First-principles data

Mo2Se3Te (P3m1), -2.4% biaxial strain in the (0001) plane by PBE+D3(BJ) → ΔE vs. the undeformed cell 16.44 meV atom⁻¹, average in-plane stress (tensile positive) -5.377 GPa